Calculated properties

compound, space group, system, theory, remark, result
the reaction Ir(MeCp)(chd)* → Ir(MeCp)* + chd* on Ir(211), -, "chd: 1,3-cyclohexadiene", optB88-vdW//rev-vdW-DF2, "the same calculation in rev-vdW-DF2 missed its lab check; an adsorbate's ring lies on the surface, and has nearly left its metal; DFT didn't follow the whole path; an earlier saddle may be higher", transition-state energy relative to the adsorbed reactant 0.53 eV
theta-Al2O3, -, "Cr_i, in the energetically most favorable arrangement on its migration route", PBEsol, a rival form or path lies close; the supercell may bias an open shell's anisotropy; not checked against measurements, lowest principal elastic dipole moment at charge 0 (positive sign: defect expands the lattice) 9.5 eV; middle principal value of the elastic dipole tensor Pij at q = 0 (positive = expands the crystal) 23.3 eV; largest principal value of the elastic dipole tensor in charge state 0 (positive for lattice expansion) 26.3 eV
non-crystalline In–Ga–Zn oxide with [In]:[Ga]:[Zn] = 3:1:1, -, "O atom (bonded to 4 In at 2.05 to 2.22 Å), no defects, quench #7", HSE06 on r2SCAN geometries, such values missed their lab check; a learned potential made the glass, ¹⁷O quadrupole coupling constant (C_Q) -2.57 MHz
second transition state in the aqueous cleavage of the Si-O bond of Si(NH2)2(OH)-OSiH3 (a cluster model of silicon oxynitride) by F⁻ with NH4⁺, -, "3 further explicit waters, etchant at 1 mol/L, its parts already together, associative path; at this point: H transfer", B3LYP-D4/C-PCM, -, Si–O_LG distance (LG: leaving group) 1.665 Å; magnitude of the imaginary wavenumber 974 1/cm
monoclinic Ga2O3, -, "Pb_Ga, charge -1, on the Ga site with 6 O at 1.94 to 2.07 Å, atom: O with 2 Ga at 1.79 Å and 1 Pb at 2.28 Å, 2.3 Å from the defect", PBEsol ΔSCF on r2SCAN geometries, such values missed their lab check, O 1s XPS chemical shift vs. the equivalent site in the defect-free crystal -1.18 eV; ΔEB(O 1s) relative to the perfect-crystal O site average -1.07 eV
bare AlN (10-10) substrate, -, "Si atom (in C5H16NSi2; bonded to N and 2 C, and to N of the surface) of reacted SiMe3(NHSiMe3) (split into C5H16NSi2 (on Al and N) and CH3 (on Al)), surface coverage 0.59 nm⁻²", PBEsol ΔSCF on r2SCAN+rVV10 geometries, not checked against measurements; other products may be lower, Si 2p3/2 binding energy shift referenced to Si bonded to N and 3 C in gaseous SiMe3(NHSiMe3) 0.33 eV
(CH3)3CNH2 adsorbate on Ru(0001) predosed with 2.9 tmm per square nanometre, -, "1.02 nm² cell, tmm: trimethylenemethane", rev-vdW-DF2, -, largest C-C bond length inside the adsorbate 1.54 Å; d_C–N of the adsorbed species 1.48 Å
the second intermediate in the aqueous cleavage of the Si-Sb bond of SiH2(OH)-SbH2 (a cluster model of antimony-doped silicon) by NH2O⁻, -, "3 further explicit waters, etchant at 1 mol/L, associative path; at this point: with the bond broken and a new group on the center", B3LYP-D4/C-PCM, -, Si–Sb_LG distance (LG: leaving group) 4.477 Å
non-crystalline Ga-Zn oxide of metal composition Ga:Zn = 2:1, -, "96 O atoms, no defects, quench #5", r2SCAN, not checked against measurements; a learned potential made the glass, "initial-state contribution to the oxygen 1s binding-energy shift, averaged over the 47 sites bonded to 2 gallium and 1 zinc atoms and referenced to the average of all oxygen sites -0.03 eV; initial-state contribution to the oxygen 1s binding-energy shift, averaged over the 9 sites bonded to 2 gallium and 2 zinc atoms and referenced to the average of all oxygen sites 0.16 eV; mean O 1s core-level binding-energy shift in the initial-state approximation for the 19 sites bonded to 3 Ga, with respect to the mean of all O sites 0.19 eV; initial-state contribution to the oxygen 1s binding-energy shift, averaged over the 7 sites bonded to 3 gallium and 1 zinc atoms and referenced to the average of all oxygen sites 0.10 eV; initial-state contribution to the oxygen 1s binding-energy shift, averaged over the 10 sites bonded to 1 gallium and 2 zinc atoms and referenced to the average of all oxygen sites -0.42 eV; initial-state contribution to the oxygen 1s binding-energy shift, averaged over the 3 sites bonded to 1 gallium and 3 zinc atoms and referenced to the average of all oxygen sites 0.08 eV"
wurtzite ZnS alloyed with Mg at 50% of the cation sites, -, "0 GPa, one Zn24Mg24S48 quasirandom supercell, spatially uniform +P to −P switching through P6_3/mmc", PBEsol, the same calculation in r2SCAN+rVV10 missed its lab check; real films switch at far lower fields, "intrinsic Ec from the steepest slope of the path (forward) 23.4 MV/cm; intrinsic coercive field from the maximum slope of the switching path, backward 23.3 MV/cm"
"Y/V co-substituted Pca2₁ ZrO2 (Y on 6.25% of cation sites, V on 6.25% of cation sites)", -, "σ = 0, one Zr28Y2V2O64 SQS supercell, coherent polarization reversal with polar/spacer layer exchange", LDA, not checked against measurements, "polarization switching barrier 15.2 meV per formula unit; ΔE between final and initial polarization states, E_final − E_initial, with dopants kept on their original sites 1.6 meV per formula unit; c-axis spontaneous polarization, half the polarization change on switching 48.8 μC/cm2"
the aqueous cleavage of the Si-O bond of Si(OSiH3)(OH)2-OH (a cluster model of SiO2) by H2PO4⁻, -, "3 further explicit waters, etchant at 1 mol/L, associative path", ωB97M-V/SMD//B3LYP-D4, this method missed its lab check, "electronic energy change on forming the reactant complex from the isolated reactants -60.2 kJ mol⁻¹; electronic energy of the first transition state (Si-O bond formation) relative to the separated reactants -29.0 kJ mol⁻¹; relative electronic energy of the first intermediate (adduct, separated reactants = 0) -36.1 kJ mol⁻¹; ΔE(TS2, H transfer) relative to separated reactants -13.3 kJ mol⁻¹; electronic energy ΔE of intermediate 2 (adduct) referenced to the free reactants -32.0 kJ mol⁻¹; ΔE(TS3, Si–O cleavage) relative to isolated reactants -23.7 kJ mol⁻¹"
GaAs (F-43m) with Hf on 6.25% of the Ga sites (1.4×10²¹ cm⁻³), -, "periodic array of neutral dopants, at the undoped r2SCAN lattice, no spin-orbit coupling", HSE06 on r2SCAN geometries, not checked against measurements, mean energy of the fourth-lowest majority-spin Hf d level in the conduction band (above the valence band edge) 2.69 eV; bottom of the fourth-lowest majority-spin Hf d level in the conduction band (above the valence band edge) 2.68 eV; top of the fourth-lowest majority-spin Hf d level in the conduction band (above the valence band edge) 2.73 eV; filling of the fourth-lowest majority-spin Hf d level in the conduction band 0.0 %; share on Hf of the fourth-lowest majority-spin Hf d level in the conduction band 32 %
"bare θ-TaN(0001), ending in Ta", -, "ordered monolayer of the phosphonic acid C10H6F17O3P (R-PO(OH)2 → RPO3H* + ½ H2, R = 1H,1H,2H,2H-perfluorodecyl), grafting density 3.36 molecules/nm², 1 per simulation cell", r2SCAN+rVV10 on rev-vdW-DF2 geometries, not checked against measurements, WF of the uncoated surface 5.24 eV
TaSi2, "P6222, #180", "unsupported (0001) film with a thickness of 1.09 nm, made, thickness of 5 atomic planes", r2SCAN, -, "optimized spacing between layers 1 and 2, counted from the top surface 2.213 Å; optimized spacing between layers 2 and 3, counted from the top surface 2.200 Å; optimized spacing between layers 3 and 4, counted from the top surface 2.200 Å"
non-crystalline In-Ga oxide of metal composition In:Ga = 2:1, -, "O atom (bonded to 3 In; 3.55 Å from the defect) at an O vacancy with one H 2.6 Å away (charge -1; as H on metal; the missing O was bonded to 3 In and 1 Ga; the metals nearest to the vacant site are In at 1.7 Å, Ga at 2.2 Å, In at 2.2 Å, Ga at 2.5 Å and Ga at 3.5 Å)", LAK on r2SCAN geometries, "such values missed their lab check; a learned potential made the glass; metals trap two of the electrons, and in HSE06 such forms are almost never as stable as charge +1; the sign means little, as η is near 1", ¹⁷O quadrupole coupling constant (C_Q) 2.99 MHz
SiO2/4H-SiC(1-100) stack, -, "interstitial C (charge 0; 1.0 Å into the amorphous SiO2 from the interface; nearest its centre are C at 0.0 Å, O at 1.1 Å and C at 1.3 Å) in a stack", PBEsol on HSE06 geometries, atoms' shifts narrowly missed their lab check; one small model of the interface; includes a wider rearrangement of the stack; atoms move off their sites, "defect-induced O 1s BE shift in the initial-state approximation (one atom, 1.1 Å from the defect center) 2.56 eV; defect-induced C 1s BE shift in the initial-state approximation (one atom, 1.3 Å from the defect center) 0.49 eV; initial-state Si 2p core-level shift (CLS) in binding energy due to the defect for a single atom at 2.6 Å from its centre (lower in value of 2 inequivalent sites there) 0.57 eV; defect-induced chemical shift of the silicon 2p binding energy (initial state, one atom, higher-valued of 2 environments at 2.6 Å from the defect centre) 0.74 eV; defect-induced O 1s BE shift in the initial-state approximation (one atom, 2.7 Å from the defect center) 0.41 eV; defect-induced O 1s BE shift in the initial-state approximation (one atom, 2.8 Å from the defect center) 0.44 eV"
monoclinic HfO2(010) with tungsten(110) top and bottom electrodes, -, "N on O's site (1.5 Å outside the electrode's outer plane; nearest its centre are N at 0.0 Å, W at 2.1 Å and Hf at 2.1 Å) in a stack", PBEsol on r2SCAN geometries, atoms' shifts narrowly missed their lab check; one small model of the interface; atoms move off their sites, "defect-induced W 4f BE shift in the initial-state approximation (one atom, 2.1 Å from the defect center) 0.05 eV; defect-induced Hf 4f BE shift in the initial-state approximation (one atom, 2.1 Å from the defect center) -0.37 eV; mean initial-state W 4f core-level shift (CLS) in binding energy due to the defect for 2 atoms at 2.2 Å from its centre 0.15 eV; defect-induced Hf 4f BE shift in the initial-state approximation (one atom, 2.4 Å from the defect center) 0.10 eV; defect-induced O 1s BE shift in the initial-state approximation (one atom, 2.6 Å from the defect center) -0.15 eV; defect-induced W 4f BE shift in the initial-state approximation (one atom, 3.4 Å from the defect center) -0.03 eV"
diffusion of the Ti vacancy along the Σ5 (210)[001] symmetric tilt grain boundary in rock-salt TiN, -, -, PBEsol, not checked against measurements, "barrier height for diffusive migration along [001] 3.29 eV; barrier height for diffusive migration along [1-20] 3.16 eV; migration barrier along the easiest direction, referenced to bulk -0.86 eV; migration barrier in the easiest direction minus the bulk's, plus the segregation energy -1.16 eV"
the gas-phase dissociative ionization e⁻ + VH(NHMe)3 → VH(NHMe)2 + NHMe⁺ (rearranged) + 2 e⁻, -, -, B2GP-PLYP-D3(BJ)//ωB97X-D3(BJ), not checked against measurements, 0 K thermochemical threshold energy 9.32 eV
rupture of the Si–N bond of Si(OSiH3)(NH2)2-NHSiH3 (a model cluster for silicon oxynitride) by a water molecule with the aid of NH3 in aqueous solution, -, "3 extra explicit H2O, [etchant] = 1 M, associative pathway", ωB97M-V/SMD//B3LYP-D4, "this method missed its lab check; the change with temperature is unreliable; probably overstates the barrier, as another protonated group would leave first; ωB97M-V's Si-N barriers are far below those from measured etch rates", activation free energy at 80 °C (largest rise from the reactants or any earlier minimum) 62.1 kJ mol⁻¹; per-bond log10 TST rate (rate in s⁻¹) for 1 M etchant at T = 80 °C 3.7
amorphous SiO2 surface at a coverage of 4.1 OH per nm², -, "Ta atom (in C6H18N3Ta; bonded to 3 N, and to 2 O of the surface) of the adsorbed product of the step O-H* + O-Ta(NMe2)4* → (O)2Ta(NMe2)3* + HNMe2 (earlier: Ta(NMe2)5 binds at O-H and loses NMe2 as HNMe2), surface coverage 0.69 nm⁻²", r2SCAN ΔSCF on r2SCAN+rVV10 geometries, "its lab check passed, but had no case like this; one small patch, and a learned potential made the glass; the surface is metastable, as it has a lower form; its calibration, in a metal, may not carry over; the product may have lower forms; less sure for a transition metal in a compound", BE(Ta 4f7/2) relative to E_vac of the surface prior to adsorption (single-line experimental calibration) 30.56 eV
bare zinc-blende ZnS(110), -, "surface Zn atom (bonded to 3 S, and to N of the adsorbate; 0.2 Å below the adsorbate-free surface's top heavy atom) beside intact adsorbed aniline, surface coverage 0.82 nm⁻²", PBEsol ΔSCF on r2SCAN+rVV10 geometries, "its lab check passed, but had no case like this; its calibration, in a metal, may not carry over", BE(Zn 2p3/2) relative to E_vac of the surface prior to adsorption (single-line experimental calibration) 1027.03 eV
Sn in place of one Al atom 5.7 Å below the Al-terminated NiAl(100) surface, -, -, rev-vdW-DF2, -, z(Sn) − z(top atoms of clean surface) -5.68 Å; shift of Sn from its lattice site 0.05 Å; d_min(Sn–Ni) 2.57 Å; d_min(Sn–Al) 2.92 Å; QTAIM charge of Sn 0.12 e; max. host atom displacement 0.13 Å
polar o-HfO2 with 12.5% of the cations replaced by Tb and 3.12% of the O sites left vacant as compensation, -, "zero stress, one Hf28Tb4O62 SQS supercell, coherent switching path through the t-phase", r2SCAN+rVV10, this method missed its lab check; real films switch at far lower fields, "intrinsic Ec from the steepest slope of the path (forward) 9.7 MV/cm; intrinsic coercive field from the maximum slope of the switching path, backward 2.2 MV/cm"
hexagonal La2O3, P-3m1, Li on La's site, G0W0@r2SCAN + r2SCAN relaxation energies, r2SCAN misplaces the host's 4f levels; the host's gap may be too narrow; the carriers probably lie mostly on the host's atoms; not converged with the cell's size; not checked against measurements, transition level ε(0/2−) measured from the VBM 1.37 eV
GaN, -, "Be_Ga–Mg_Ga, M_tot = 1 μ_B at q = +1, M_tot = 0 μ_B at q = 0", r2SCAN, "one charge is never the lowest (negative U); the spin is unsure; one charge would lose its carrier to a band; such barriers missed their lab check, and real ones can be far lower", classical barrier for electron capture at charge state +1 (configuration-coordinate diagram) 0.60 eV
"Y2O3(111) (bixbyite, fluorinated, 3.1 bridging F/nm²)", -, "etch step *YF + *O + HF(g) + HF(g) → *YF-F + *O-H + HF(g) (HF splitting its H-F bond over YF and O, with a second HF as the proton's relay), at a site with one Y that starts bonded to O at 2.21, O at 2.27, O at 2.30, O at 2.32, O at 2.34 and F at 2.40 Å, 1.94 nm² cell", RPBE//r2SCAN+rVV10, not checked against measurements, relative energy of the separated products (separated reactants = 0) -1.03 eV; energy of the separated products relative to the separated reactants for the best site found -1.01 eV; ΔE_rxn from isolated reactants to adsorbed products (before desorption) -1.54 eV; E_des of the gaseous product 0.51 eV
Zn at the Σ = 19 (331)[1-10] symmetric tilt boundary in face-centered cubic Cu, -, with 0.9 solute atoms per square nanometre, RPBE, the same calculation in r2SCAN missed its lab check, "E_seg at the most stable site (reference: most stable site in bulk Cu, negative = bound) -0.06 eV"
gaseous α-terpinene, -, "name: 1-isopropyl-4-methyl-1,3-cyclohexadiene", G0W0@ωB97X-D3(BJ)//ωB97X-D3(BJ), -, "binding energy of occupied level 1, counted from the highest, with levels of like energy grouped 7.8 eV; binding energy of occupied level 2, counted from the highest, with levels of like energy grouped 10.5 eV; binding energy of occupied level 3, counted from the highest, with levels of like energy grouped 10.9 eV; binding energy of occupied level 4, counted from the highest, with levels of like energy grouped 11.3 eV; binding energy of occupied level 5, counted from the highest, with levels of like energy grouped 11.9 eV; binding energy of occupied level 6, counted from the highest, with levels of like energy grouped 12.2 eV"
ZrCpCl3* + AlH3* → ZrCpCl2* + AlH3Cl* on Al-terminated D0_23-ZrAl3(110), -, -, harmonic transition-state theory on r2SCAN+rVV10//rev-vdW-DF2, the same calculation in rev-vdW-DF2 missed its lab check on barriers; the saddle is mainly another motion than the bond's breaking; further bonds break past the saddle, "lg(kf/s⁻¹) at 200 °C, site-normalised, unit coverages 7.2; lg(kf/s⁻¹) at 300 °C, site-normalised, unit coverages 8.1; lg(kf/s⁻¹) at 400 °C, site-normalised, unit coverages 8.8; log10 of the backward rate constant in site⁻¹ s⁻¹ at 300 °C and unit coverages 6.6"
adlayer of iPr-amd on Al-terminated Ni2Al3(10-11), -, "1.93 nm² cell, iPr-amd: N,N'-diisopropylacetamidinate", r2SCAN+rVV10//rev-vdW-DF2, "not checked against measurements; a forced packing, past saturation", "adlayer formation energy per adsorbate at 2.6 nm⁻², from CH4(g), NH3(g) and H2(g) 6.69 eV"